First-principles data

formula	system	functional	remark	result
outward hopping of atomic H at the W(100) facet	1.2 H atoms/nm², from its most stable site up to 2.15 Å deep to that on the surface, no tunneling	rev-vdW-DF2 + harmonic transition-state theory	this method missed its lab check; almost no barrier, so only a formal rate	log₁₀ rate constant (s⁻¹) at 200 °C 13.0; log₁₀ rate constant (s⁻¹) at 300 °C 13.1; log₁₀ rate constant (s⁻¹) at 400 °C 13.1
outward diffusion of H at the stepped Rh(211) surface	1.4 H atoms/nm², from its most stable site up to 2.15 Å deep to that on the surface, no tunneling	rev-vdW-DF2 + harmonic transition-state theory	this method missed its lab check	log₁₀ rate constant (s⁻¹) at 200 °C 11.4; log₁₀ rate constant (s⁻¹) at 300 °C 11.7; log₁₀ rate constant (s⁻¹) at 400 °C 11.9
inward diffusion of O at the Ru(10-10) surface	the most weakly bound atom of an adsorbed layer of 14.4 O atoms/nm² (10 per cell), with the others left on the surface, from its most stable site on the surface to that up to 2.15 Å deep	r2SCAN+rVV10 + harmonic transition-state theory on rescaled rev-vdW-DF2 geometries and vibrations	not checked against measurements; metastable, as a structure with a displaced host atom lies lower	log₁₀ rate constant (s⁻¹) at 200 °C 4.8; log₁₀ rate constant (s⁻¹) at 300 °C 6.3; log₁₀ rate constant (s⁻¹) at 400 °C 7.3
outward diffusion of H at the TiN(100) surface	the most weakly bound atom of an adsorbed layer of 9.8 H atoms/nm² (7 per cell), with the others left on the surface, from its most stable site 2.15 to 4.3 Å deep to that up to 2.15 Å deep, no tunneling	RPBE + harmonic transition-state theory on rescaled rev-vdW-DF2 geometries and vibrations	not checked against measurements	log₁₀ rate constant (s⁻¹) at 200 °C 9.5; log₁₀ rate constant (s⁻¹) at 300 °C 10.1; log₁₀ rate constant (s⁻¹) at 400 °C 10.6
N diffusion toward the bulk at the Cu(100) surface	the most weakly bound atom of an adsorbed layer of 5.1 N atoms/nm² (3 per cell), with the others left on the surface, from its most stable site on the surface to that up to 2.15 Å deep	RPBE + harmonic transition-state theory on rescaled rev-vdW-DF2 geometries and vibrations	not checked against measurements; metastable, as a structure with two adatoms bonded lies lower	log₁₀ rate constant (s⁻¹) at 200 °C -2.7; log₁₀ rate constant (s⁻¹) at 300 °C 0.0; log₁₀ rate constant (s⁻¹) at 400 °C 1.9
inward diffusion of H at the Si-terminated MnP-type RhSi(011) surface	axes b < a < c, the most weakly bound atom of an adsorbed layer of 10.1 H atoms/nm² (8 per cell), with the others left on the surface, from its most stable site on the surface to that up to 2.15 Å deep, no tunneling	rev-vdW-DF2 + harmonic transition-state theory	not checked against measurements	log₁₀ rate constant (s⁻¹) at 200 °C 1.5; log₁₀ rate constant (s⁻¹) at 300 °C 3.5; log₁₀ rate constant (s⁻¹) at 400 °C 4.9
near-surface N diffusion into the Al-terminated Al3Ta(110) slab	the most weakly bound atom of an adsorbed layer of 4.3 N atoms/nm² (3 per cell), with the others left on the surface, from its most stable site up to 2.15 Å deep to that 2.15 to 5 Å deep	RPBE + harmonic transition-state theory on rescaled rev-vdW-DF2 geometries and vibrations	not checked against measurements	log₁₀ rate constant (s⁻¹) at 200 °C -3.2; log₁₀ rate constant (s⁻¹) at 300 °C -0.4; log₁₀ rate constant (s⁻¹) at 400 °C 1.6
Hf2Si2O5N2 with an amorphous structure	reaction Hf-O + H2 → Hf-H + H-O of one molecule with one Hf-O bond, at one 2.11 Å bond picked for a low product, with the attacked Hf bonded to 4 O and 2 N, and the leaving O to 3 Hf at angles of 91° and 122° to the bond	transition-state theory on r2SCAN+rVV10	not checked against measurements; a learned potential made the glass; the search is unsure in glasses with a metal; no tunnelling or back reaction	lg k at 400 °C (rate constant k in s⁻¹, reactant molecule already beside the bond) 9.6; lg r at 400 °C (reaction frequency r per bond in s⁻¹, gas uptake equilibrated at 1 bar) -4.3; lg k at 900 °C (rate constant k in s⁻¹, reactant molecule already beside the bond) 11.0; lg r at 900 °C (reaction frequency r per bond in s⁻¹, gas uptake equilibrated at 1 bar) 0.3
inward migration of fluorine at the Si/Ti-terminated (0001) surface of Ti5Si3	2.1 F atoms/nm², from its most stable site up to 2.15 Å deep to that 2.15 to 4.3 Å deep	rev-vdW-DF2 + harmonic transition-state theory	not checked against measurements; not fully relaxed	log₁₀ rate constant (s⁻¹) at 200 °C -5.8; log₁₀ rate constant (s⁻¹) at 300 °C -2.6; log₁₀ rate constant (s⁻¹) at 400 °C -0.3
Ta3N5 with an amorphous structure	reaction Ta-N + NH3 → Ta-NH2 + H-N of one molecule with one Ta-N bond, at one 1.97 Å bond picked for a low transition state, with the attacked Ta bonded to 5 N, and the leaving N to 3 Ta at angles of 100° and 135° to the bond	transition-state theory on r2SCAN+rVV10	not checked against measurements; a learned potential made the glass; other bonds change too; the search is unsure in glasses with a metal; includes the molecule's move from another atom, where it may react more easily; the attacked bond doesn't fully break; no tunnelling or back reaction	lg k at 400 °C (rate constant k in s⁻¹, reactant molecule already beside the bond) 9.9; lg k at 900 °C (rate constant k in s⁻¹, reactant molecule already beside the bond) 11.2
outward diffusion of O at the Ni-terminated δ-Ni2Si(100) surface	axes b < a < c, 1.9 O atoms/nm², from its most stable site up to 2.15 Å deep to that on the surface	rev-vdW-DF2 + harmonic transition-state theory	not checked against measurements; a whole plane shifted sideways, so it may depend on the slab's size	log₁₀ rate constant (s⁻¹) at 200 °C 10.8; log₁₀ rate constant (s⁻¹) at 300 °C 11.2; log₁₀ rate constant (s⁻¹) at 400 °C 11.5
Al3O3N with an amorphous structure	reaction Al-N + H2 → Al-H + H-N of one molecule with one Al-N bond, at one 1.85 Å bond picked as typical, with the attacked Al bonded to 2 O and 2 N, and the leaving N to 4 Al at angles of 85°, 107° and 125° to the bond	transition-state theory on r2SCAN+rVV10	not checked against measurements; a learned potential made the glass; other bonds change too; may be several orders of magnitude too high; the search is unsure in glasses with a metal; includes the molecule's move from another atom, where it may react more easily; the attacked bond doesn't fully break; no tunnelling or back reaction	lg k at 25 °C (rate constant k in s⁻¹, reactant molecule already beside the bond) -4.5
HfAl2O5 with an amorphous structure	reaction Hf-O + NH3 → Hf-NH2 + H-O of one molecule with one Hf-O bond, at one 2 Å bond picked as typical, with the attacked Hf bonded to 7 O, and the leaving O to 1 Al and 2 Hf at angles of 103° and 121° to the bond	transition-state theory on r2SCAN+rVV10	not checked against measurements; a learned potential made the glass; other bonds change too; may be several orders of magnitude too high; the search is unsure in glasses with a metal; the attacked bond doesn't fully break; no tunnelling or back reaction	lg k at 25 °C (rate constant k in s⁻¹, reactant molecule already beside the bond) -14.5; lg r at 25 °C (reaction frequency r per bond in s⁻¹, gas uptake equilibrated at 1 bar) -36.5
amorphous GeSe2	reaction Ge-Se + NH3 → Ge-NH2 + H-Se of one molecule with one Ge-Se bond, at one 2.4 Å bond picked for a low transition state, with the attacked Ge bonded to 4 Se, and the leaving Se to 2 Ge at an angle of 79° to the bond	transition-state theory on r2SCAN+rVV10	not checked against measurements; a learned potential made the glass; may be several orders of magnitude too high; a higher saddle may lie on the way; no tunnelling or back reaction	lg k at 25 °C (rate constant k in s⁻¹, reactant molecule already beside the bond) 1.7; lg r at 25 °C (reaction frequency r per bond in s⁻¹, gas uptake equilibrated at 1 bar) 1.4
O in-diffusion at the N-terminated ε-TaN(10-11) surface	the most weakly bound atom of an adsorbed layer of 4.8 O atoms/nm² (4 per cell), with the others left on the surface, from its most stable site up to 2.15 Å deep to that 2.15 to 4.3 Å deep	RPBE + harmonic transition-state theory on rescaled rev-vdW-DF2 geometries and vibrations	not checked against measurements; metastable, as a structure with another adatom moved lies lower; the saddle leads to a state with a displaced host atom	log₁₀ rate constant (s⁻¹) at 200 °C -14.3; log₁₀ rate constant (s⁻¹) at 300 °C -9.5; log₁₀ rate constant (s⁻¹) at 400 °C -6.1
the gas-phase reaction Al(CH3)Cl2 → AlCl + CH3Cl	-	transition-state theory on PBE0-D3(BJ) with Lindemann falloff	the same calculation in ωB97M-V missed its lab check on main-group rates	log10 of the rate constant in s⁻¹ at 300 °C in 100 Pa of N2 -24.6